Sr2La2O5 (strontium lanthanum oxide) (space group Cc, no. 9)
functional: an estimate of Ce³⁺'s light (r2SCAN+U ΔSCF and a learned potential's force constants)
Ce(III) luminescence Stokes shift (est.): 0.39 eV
predicted full width at half maximum of each of the two Ce³⁺ emission sub-bands at room temperature: 256 meV